Computed values

formula; system; functional; remark; result
cation-codoped polar orthorhombic HfO2 containing La (6.25% of cation sites) and V (6.25% of cation sites); zero external stress, single Hf28La2V2O64 SQS cell, concerted ferroelectric switching by O migration across the cation layers via Pbcm; DFT (LDA); not checked against measurements; "activation barrier for ferroelectric switching 121.9 meV per formula unit; total energy change on polarization reversal with the dopant configuration frozen 11.7 meV per formula unit; half of the polarisation reversal 2P_s along the c-axis 73.2 μC cm⁻²"
cation-codoped polar orthorhombic ZrO2 containing Ba (3.12% of cation sites) and Mo (3.12% of cation sites); σ = 0, one Zr30BaMoO64 SQS supercell, coherent polarization reversal with polar/spacer layer exchange; HSE06 on r2SCAN+rVV10 geometries; not checked against measurements; activation barrier for ferroelectric switching 22.2 meV per formula unit
Pca2₁ ZrO2 with 6.25% Ga on cation sites, compensated by vacancies on 1.56% of O sites; biaxially strained (-1%) (001) film, single Zr30Ga2O63 SQS, coherent polarization reversal, O-crossing path through Pbcm (cation planes traversed); HSE06 on r2SCAN+rVV10 geometries; not checked against measurements; activation barrier for ferroelectric switching 150.8 meV per formula unit
Ti-substituted Pca2₁ HfO2, 12.5% of cation sites; film orientation (001), biaxial strain +2%, one Hf28Ti4O64 SQS, switching path: uniform, polar ↔ spacer layer swap; DFT (PBEsol); not checked against measurements; "activation barrier for ferroelectric switching 0.6 meV per formula unit; total energy change on polarization reversal with the dopant configuration frozen -3.1 meV per formula unit; half of the polarisation reversal 2P_s along the c-axis 40.4 μC cm⁻²"
ferroelectric orthorhombic (Pca2_1) ZrO2 with 3.12% uncompensated oxygen vacancies (per O site); (111) film, biaxial strain of +2%, Zr32O62 cell, homogeneous reversal via Pbcm in which oxygen passes through the cation planes; DFT (PBEsol); not checked against measurements; "activation barrier for ferroelectric switching 139.5 meV per formula unit; total energy change on polarization reversal with the dopant configuration frozen 4.7 meV per formula unit; half of the polarisation reversal 2P_s along the c-axis 68.0 μC cm⁻²"
Pca2₁ ZrO2 with 12.5% Ga on cation sites, compensated by vacancies on 3.12% of O sites; biaxially strained (+2%) (111) film, single Zr28Ga4O62 SQS, coherent polarization reversal, O-crossing path through Pbcm (cation planes traversed); r2SCAN+rVV10; "not checked against measurements; the polar phase is strongly distorted; includes an atom's hop to another site"; "activation barrier for ferroelectric switching 138.2 meV per formula unit; total energy change on polarization reversal with the dopant configuration frozen 11.4 meV per formula unit; half of the polarisation reversal 2P_s along the c-axis 82.8 μC cm⁻²; out-of-plane spontaneous polarisation 46.7 μC cm⁻²"
polar orthorhombic (Pca21) ZrO2 with Sc on 12.5% of the cation sites and Mo on 6.25% of the cation sites; stress-free, one quasi-random Zr26Sc4Mo2O64 cell, uniform polarization reversal through the tetragonal structure; r2SCAN+rVV10; not checked against measurements; "activation barrier for ferroelectric switching 21.0 meV per formula unit; total energy change on polarization reversal with the dopant configuration frozen 1.7 meV per formula unit; half of the polarisation reversal 2P_s along the c-axis 48.9 μC cm⁻²"
Pca2₁ Hf0.5Zr0.5O2 with 6.25% Tm on cation sites, compensated by vacancies on 1.56% of O sites; stress-free, one Hf15Zr15Tm2O63 SQS, most favourable unconstrained ferroelectric reversal path identified in a cell of 32 f.u.; DFT (r2SCAN); not checked against measurements; activation barrier for ferroelectric switching 41.1 meV per formula unit
Pca2₁ HfO2 with 6.25% Y on cation sites, compensated by vacancies on 1.56% of O sites; (111)-oriented film at +3% biaxial strain, single Hf30Y2O63 special quasirandom structure, lowest unconstrained polarization-switching path found for 32 formula units; DFT (PBEsol); not checked against measurements; activation barrier for ferroelectric switching 18.5 meV per formula unit
polar orthorhombic (Pca21) HfO2 with Mg on 6.25% of the cation sites and compensating vacancies on 3.12% of the O sites; (111) film at -2% biaxial strain, one quasi-random Hf30Mg2O62 cell, uniform polarization reversal with oxygen crossing the cation planes, through Pbcm; DFT (r2SCAN); not checked against measurements; "activation barrier for ferroelectric switching 163.8 meV per formula unit; total energy change on polarization reversal with the dopant configuration frozen 10.9 meV per formula unit; half of the polarisation reversal 2P_s along the c-axis 69.2 μC cm⁻²"
Pca2_1 HfO2 with 12.5 cat.% Y clustered on adjacent cation sites and compensating V_O on 3.12% of O sites; zero stress, Hf28Y4O62 supercell, homogeneous switching with the polar and spacer layers exchanging roles; DFT (r2SCAN); not checked against measurements; "activation barrier for ferroelectric switching 54.7 meV per formula unit; total energy change on polarization reversal with the dopant configuration frozen 43.0 meV per formula unit; half of the polarisation reversal 2P_s along the c-axis 41.3 μC cm⁻²"
Pca2₁ Hf0.5Zr0.5O2 with 6.25% Ca on cation sites, compensated by vacancies on 3.12% of O sites; biaxially strained (0%) (001) film, single Hf15Zr15Ca2O62 SQS, coherent polarization reversal, O-crossing path through Pbcm (cation planes traversed); r2SCAN+rVV10; not checked against measurements; "activation barrier for ferroelectric switching 144.5 meV per formula unit; total energy change on polarization reversal with the dopant configuration frozen 1.3 meV per formula unit; half of the polarisation reversal 2P_s along the c-axis 64.1 μC cm⁻²"